First-principles data

At the r²SCAN+rVV10 level, a free-standing (001) slab of polar orthorhombic (Pca21) HfO2 with 4 cation layers (P along [001], double-sided H2O adsorption (2 per face) with 1 H⁺ removed at P+ and re-adsorbed at P−, all per 26 Å² cell) (remark: not checked against measurements) shows an ECoN in cation layer 1 (numbered from the positive face of the polarization) of 6.8, an ECoN in cation layer 2 (numbered from the positive face of the polarization) of 6.8, an ECoN in cation layer 3 (numbered from the positive face of the polarization) of 6.7 and an ECoN in cation layer 4 (numbered from the positive face of the polarization) of 6.8.